Computed values

r2SCAN+rVV10 run on AlN(10-10) with 1 ML of OH on Al and 1 ML of H on N (1 ML = one per top-layer atom of that element), surface O atom (bonded to Al, and to B of the adsorbate; 0.1 Å below the adsorbate-free surface's top heavy atom) beside intact adsorbed BCl3, adsorption density 1.08 nm⁻² (remark: the surface is metastable, as it has a lower form; a bond of the surface opens) finished: interatomic distance between bonded O and Al atoms = 1.71 Å, r(O_surf–B_ads) = 1.37 Å